{"formula": "PtGe₂ (platinum digermanide)", "sg": "Pnnm, orthorhombic", "xc": "r²SCAN", "remark": "doubtful: it includes the strain energy of another functional's geometry", "E_form [eV atom⁻¹]": -0.3}
{"formula": "InGaS₃", "sg": "R32, rhombohedral", "xc": "PBE", "E_form [eV atom⁻¹]": -0.5}
{"formula": "Ru₂Co₃Ni₃", "sg": "P4mm, tetragonal", "xc": "SevenNet-0 (machine-learned potential)", "E_form [eV atom⁻¹]": 0.1}
{"formula": "MgP₂H₈", "sg": "P3̄m1, trigonal", "xc": "rev-vdW-DF2", "E_form [eV atom⁻¹]": 0.4}
{"formula": "HfPtTe₄", "sg": "P2/m, monoclinic", "xc": "PET-MAD-S 1.6 (machine-learned potential)", "remark": "doubtful: it includes the strain energy of another functional's geometry", "E_form [eV atom⁻¹]": -0.6}
{"formula": "AgCuCoSn", "sg": "F4̄3m, cubic", "xc": "PBEsol", "E_form [eV atom⁻¹]": 0.2}
{"formula": "FeB", "sg": "I41/amd", "xc": "PBE", "E_form [eV atom⁻¹]": -0.4, "expt.": "FeB (orthorhombic, Pnma): formation enthalpy = -71.1 kJ/mol (298.15 K)"}
{"formula": "Co₅Zn₈", "sg": "I4̄3m, cubic", "xc": "PET-OMat-S (machine-learned potential)", "E_form [eV atom⁻¹]": 0.0}